Simulation summary

formula & system & functional & remark & E$_{sol}$ vs. La$_2$O$_3$ (hexagonal, consumed), H$_2$O (consumed) and HfO$_2$ (monoclinic, released) [eV per La] & ΔE$_{vac}$(doped) − ΔE$_{vac}$(undoped) with ΔE$_{vac}$ taken as dopant-side face minus far face [eV] \\
\hline
vacuum-separated Hf$_{0.5}$Zr$_{0.5}$O$_2$ (101) slab containing 6 cation planes and constructed from the tetragonal structure (space group P42/nmc) & indexed on a 3.6 × 3.6 × 5.2 Å cell, Hf and Zr in alternate planes, bare, doped with 1 La for Hf and 1 interstitial H per 45 Å² cell, dopants in the outermost cation layer & LDA on r²SCAN+rVV10 geometries & not checked against measurements & -2.672 & -1.24 \\